{"compound": "RhCl(PF3)2(a) → Rh(PF3)2(a) + Cl(a) on the Rh(211) facet", "method": "harmonic transition-state theory on RPBE//rev-vdW-DF2", "remark": "a bond is so stretched that an adsorbate may be little more than its pieces; it probably has a faster way to split", "log10 of the rate constant of the forward reaction in s⁻¹ at 200 °C": 12.0, "log10 of the rate constant of the forward reaction in s⁻¹ at 300 °C": 12.0, "log10 of the rate constant of the forward reaction in s⁻¹ at 400 °C": 12.1}
{"compound": "low-cristobalite SiO2(101) (single-silanol coverage: 4.9 nm⁻²)", "system": "band of the Si-O stretch of OH bonded to Si (mixed with the bend of OH bonded to Si; motion of the slab's own bonds; the lower in wavenumber of 2 such; 2 modes per cell) at the reacting site before the step O-MoCl4* + H2O → O-MoCl3(OH)* + HCl (earlier: MoCl5 binds at O-H and loses Cl as HCl), cell area 1.6 nm²", "method": "r²SCAN+rVV10", "remark": "such values missed their lab check in r2SCAN+rVV10", "harmonic vibrational frequency (intensity-weighted average) [cm-1]": 906, "harmonic frequency with H replaced by D [cm-1]": 885}
{"compound": "AlMe2Cl adsorbed on bare NiSi(010), in the setting Pnma, whose b is the shortest axis", "system": "adsorbed without dissociation, 0.89/nm²", "method": "RPA@PBEsol//r²SCAN+rVV10", "remark": "not checked against measurements; the thin slab distorts; counts from the monomer, though the vapour can be largely dimers; the surface is metastable, as it has a lower form; at best metastable, as a reacted form is lower in r2SCAN+rVV10", "adsorption energy (negative if bound) [eV]": -1.36}
{"compound": "individual H atom on the (110) surface of Cu", "method": "RPBE", "remark": "the same calculation in r2SCAN+rVV10 missed its lab check on barriers", "hopping barrier along the easiest diffusion direction [eV]": 0.158}